Within DFT (LDA), a (100) slab of Ni4VZr in C2/m, monoclinic (film thickness 15.5 Å) is found to have a density of states within about 0.2 eV of the Fermi level of 0.745 states/eV per atom.
A (0001) slab of Co (~14 Å thick, outermost Co replaced by Fe) was studied in vdW-DF-C09, where its density of states within about 0.2 eV of the Fermi level equals 1.107 states/eV per atom, its spin polarisation near the Fermi level equals -58.75 % and its largest spin moment on one atom equals 2.553 μB.
TaWN2 in P-6m2 was studied in DFT (LDA), where its density of states within about 0.2 eV of the Fermi level equals 0.414 states/eV per atom and its mean Fermi velocity equals 5.605 10⁵ m/s.
Zr2TaC3 in I4/mmm was studied in DFT-PBE, where its density of states within about 0.2 eV of the Fermi level equals 0.238 states/eV per atom.
Within DFT-PBE, a (001) slab of FeCo in Imma, orthorhombic (film thickness 4.0 Å) is found to have a density of states within about 0.2 eV of the Fermi level of 0.743 states/eV per atom, a spin polarisation near the Fermi level of -54.81 % and a largest spin moment on one atom of 2.832 μB.
Within DFT-PBEsol, InCuO2 in R3m, rhombohedral is found to have a density of states within about 0.2 eV of the Fermi level of 0.402 states/eV per atom and a mean Fermi velocity of 1.865 10⁵ m/s.
Within DFT-PBEsol, the (11-20) surface of CoCuSn in P63/mmc (4.2 Å film) is found to have a density of states within about 0.2 eV of the Fermi level of 1.257 states/eV per atom.
The (100) surface of β-tin-type InSb in I-4m2 (14.5 Å film) was studied in DFT-PBEsol, where its density of states within about 0.2 eV of the Fermi level equals 0.478 states/eV per atom.
A (100) slab of Pd2YSb2 in P4/nmm, tetragonal (film thickness 8.9 Å) was studied in DFT-PBE, where its density of states within about 0.2 eV of the Fermi level equals 0.393 states/eV per atom.
A (100) slab of Nb3TaN4 in Imm2, orthorhombic (film thickness 5.9 Å) was studied in DFT-PBEsol, where its density of states within about 0.2 eV of the Fermi level equals 0.674 states/eV per atom.
The (110) surface of YPtZn in I4mm (9.9 Å film) was studied in DFT-PBEsol, where its density of states within about 0.2 eV of the Fermi level equals 0.454 states/eV per atom.
Within RPBE, a (0001) slab of AgLi3 in P6_3/mmc, hexagonal (film thickness 9.3 Å) (remark: doubtful) is found to have a density of states within about 0.2 eV of the Fermi level of 0.240 states/eV per atom.
Within DFT-PBE, a (100) slab of Al4CuRu in I422, tetragonal (film thickness 5.9 Å) is found to have a density of states within about 0.2 eV of the Fermi level of 0.710 states/eV per atom.
A (110) slab of half-Heusler CoMnSb (film thickness 6.2 Å) was studied in DFT-PBE, where its density of states within about 0.2 eV of the Fermi level equals 0.892 states/eV per atom, its spin polarisation near the Fermi level equals 1.37 % and its largest spin moment on one atom equals 3.499 μB.
Nb2SC MAX phase in P6_3/mmc, hexagonal was studied in DFT-r2SCAN, where its density of states within about 0.2 eV of the Fermi level equals 0.393 states/eV per atom.
Within DFT-PBEsol, a (100) slab of FeLaSi in P4/nmm, tetragonal (film thickness 8.1 Å) (remark: doubtful) is found to have a density of states within about 0.2 eV of the Fermi level of 1.208 states/eV per atom.
Within DFT-r2SCAN, a (110) slab of Heusler AlNi2Nb (film thickness 6.3 Å) is found to have a density of states within about 0.2 eV of the Fermi level of 0.877 states/eV per atom.
half-Heusler BiCuMg was studied in optB88-vdW, where its density of states within about 0.2 eV of the Fermi level equals 0.188 states/eV per atom and its mean Fermi velocity equals 7.824 10⁵ m/s.
A (100) slab of MgBaGe in P4/nmm, tetragonal (film thickness 11.6 Å) was studied in DFT-PBE (remark: doubtful), where its density of states within about 0.2 eV of the Fermi level equals 0.258 states/eV per atom.
The (001) surface of HfZr2N3 in I4/mmm (6.9 Å film) was studied in DFT-PBEsol, where its density of states within about 0.2 eV of the Fermi level equals 0.318 states/eV per atom.
Within DFT-PBE, Sr2MnO4 in I4/mmm (remark: not the ground state; doubtful) is found to have a density of states within about 0.2 eV of the Fermi level of 0.080 states/eV per atom and a spin polarisation near the Fermi level of 99.77 %.
The (101) surface of CuO in P42/mmc (10.0 Å film) was studied in DFT (LDA), where its density of states within about 0.2 eV of the Fermi level equals 0.593 states/eV per atom.
Within DFT-PBEsol, a (100) slab of Cu2Sb-type AlMnGe in P4/nmm, tetragonal (film thickness 5.8 Å) is found to have a density of states within about 0.2 eV of the Fermi level of 0.773 states/eV per atom, a spin polarisation near the Fermi level of -20.75 % and a largest spin moment on one atom of 2.332 μB.
Within DFT-PBEsol, Fe2CoNi in Pmmm is found to have a density of states within about 0.2 eV of the Fermi level of 1.104 states/eV per atom, a mean Fermi velocity of 2.793 10⁵ m/s, a spin polarisation near the Fermi level of -36.24 %, a shear modulus (Hill average) of 76.08 GPa, a Young's modulus (Hill average) of 201.1 GPa and a largest spin moment on one atom of 2.467 μB.
TiN was studied in PW91, where its density of states within about 0.2 eV of the Fermi level equals 0.409 states/eV per atom and its mean Fermi velocity equals 7.227 10⁵ m/s.
Within DFT-PBEsol, the (001) surface of Hf2ZrC3 in Immm (14.7 Å film) is found to have a density of states within about 0.2 eV of the Fermi level of 0.300 states/eV per atom.
Within DFT-r2SCAN, the (10-10) surface of NiAs-type SnCu in P63/mmc (7.1 Å film) is found to have a density of states within about 0.2 eV of the Fermi level of 0.494 states/eV per atom.
The (10-10) surface of NiFe in R-3m (3.6 Å film) was studied in DFT (LDA), where its density of states within about 0.2 eV of the Fermi level equals 1.244 states/eV per atom, its spin polarisation near the Fermi level equals -70.94 % and its largest spin moment on one atom equals 2.952 μB.
Cr3NiSb4 in P-3m1 was studied in DFT (LDA), where its density of states within about 0.2 eV of the Fermi level equals 0.757 states/eV per atom, its spin polarisation near the Fermi level equals -8.97 % and its largest spin moment on one atom equals 2.650 μB.
The (100) surface of Ni2GaBi in Pmn21 (8.1 Å film) was studied in DFT (LDA), where its density of states within about 0.2 eV of the Fermi level equals 0.688 states/eV per atom.
Within DFT (LDA), a nanosheet of FeS in P4/nmm, tetragonal (N = 3 layers) (remark: doubtful) is found to have a density of states within about 0.2 eV of the Fermi level of 0.500 states/eV per atom.
Within DFT-PBE, Ag5In3 in P-3m1 is found to have a density of states within about 0.2 eV of the Fermi level of 0.353 states/eV per atom.